First-principles data

Mg3CdTe4 in P-43m, No. 215, substitutional lithium on the cadmium site (LiCd), atomically ordered alloy by HSE06 (remark: a lower state may be missing; a further charge may be stable; not checked against measurements) → highest stable defect charge state 1 e, lower limit of the stable charge states -1 e
gaseous ScH(OiPr)2, name: hydridodiisopropoxoscandium by ωB97M-V//ωB97X-D3(BJ) → Sc 3d character of the added electron's orbital in the geometry-optimised anion 38 %, Sc 4s character of the added electron's orbital in the geometry-optimised anion 31 %, fraction of the excess-electron orbital not spanned by the occupied free-atom shells at the anion equilibrium geometry 27 %, √⟨r²⟩ of the excess-electron orbital at the anion's equilibrium structure 2.3 Å
Al2O3 (amorphous, 7.2 surface OH per nm²), surface O atom (bonded to H and 2 Al; donating an H bond to O; 3.4 Å below the adsorbate-free surface's top heavy atom) beside intact adsorbed Hf(MeCp)2Me(OMe), 0.45 nm⁻² coverage by r²SCAN+rVV10 (remark: one small patch, and a learned potential made the glass; the surface is metastable, as it has a lower form; a bond of the surface opens) → internuclear distance of the oxygen-hydrogen bond 1.00 Å, internuclear distance of the oxygen-aluminum bond 1.77 Å, H-to-acceptor separation in the H bond donated to oxygen 1.55 Å
alpha-quartz GeO2 in P3_121, No. 152, substitutional yttrium on the germanium site (YGe), charge 0, spin 1/2, about C1 symmetry, nucleus: Ge with 4 O at 1.73 to 1.74 Å, 4.43 Å from the atom with the most spin by HSE06 (remark: a lower, rearranged state exists; the isotropic part lacks core polarization) → ⁷³Ge Fermi contact hyperfine interaction 0.77 MHz, anisotropic ⁷³Ge hyperfine coupling constant b (A∥ = a + 2b) -0.02 MHz